Computed values

* WO₃ (space group No. 173): HSE06, on r²SCAN's cells ΔEg^HSE06 (in-plane strain ε = +1%) -339 meV